Computed values

- a free-standing (011) film of 8 cation layers cut from polar orthorhombic (Pca21) ZrO2, polar axis c, with 3 HCl taken up on each face per 38 Å² cell: r²SCAN+rVV10 (remark: not checked against measurements; it may have no barrier to the lower form; only metastable) mean bond length of Cl bound to 3 cations (at the polarization's negative face) 2.77 Å, mean Bader charge of Cl bound to 3 cations (at the polarization's negative face) -0.69 e